According to PBEsol+DMFT, Fe3Pt (P63/mmc, no. 194) has a maximum PM-phase persistent d-shell moment of 2.288 μ_B and a maximum short-time (τ = 0) d-shell moment of 2.651 μ_B.

According to PBEsol+DMFT, TiAu2 (I4/mmm, no. 139) has a maximum PM-phase persistent d-shell moment of 0.426 μ_B and a maximum short-time (τ = 0) d-shell moment of 1.687 μ_B.